First-principles data

r2SCAN gives BaSi(BO3)2 (space group R-3) a density of 4.26 g/cc, an E_compound − E_competing phases of 102 meV/atom and a cohesive energy of 6.49 eV per atom.

r2SCAN gives Na3Al3(BO3)4 (space group I-43d) a density of 2.07 g/cc, an E_compound − E_competing phases of 32 meV/atom and a cohesive energy of 6.06 eV per atom.

r2SCAN gives orthorhombic LiHf2N3 (space group Cmcm) a CBM effective mass of 0.30 mₑ.

HSE06+D3 predicts that monoclinic NaScCl4 (space group P2/m) has a calculated minimum direct band gap of 4.70 eV and a density of 2.44 g/cc.